Simulation summary

We ran r2SCAN+rVV10 on the (0001) surface of Ba4Pd3Cu3 (R3m) and found that its work function is 2.6 eV.

We ran r²SCAN on Sr2Sc2Ta3Fe2Co2Sb5S2 (I-4m2) and found that its energy of formation is -0.9 eV per atom.

When CaPb4Se5 (I4/m) (gap: HSE06, wavelength: 365, period: 100, width: 30, height: 150) is calculated with an index that was given by hand (remark: with an index that was given by hand), the wire-grid transmittance at 365 nm is 58 %, the film's refractive index n at 365 nm is 4.03 and the film's extinction coefficient k at 365 nm is 2.46.

When ZnRu2Te5 (Imm2) is calculated with r2SCAN+rVV10 with the gap of HSE06, with independent particles, the film's extinction coefficient k at 365 nm is 2.28 and the film's refractive index n at 365 nm is 3.82.